DFT results

When the reaction CNH2* → NH2* + C* on Mo(110) is calculated with harmonic transition-state theory on rev-vdW-DF2 (remark: this method missed its lab check on barriers), the log10 kf(200 °C) in s⁻¹ is 3.0, the log10 kf(300 °C) in s⁻¹ is 4.8, the log10 kf(400 °C) in s⁻¹ is 6.1 and the log10 kb (s⁻¹ per site, unit coverages) at 300 °C is -2.8.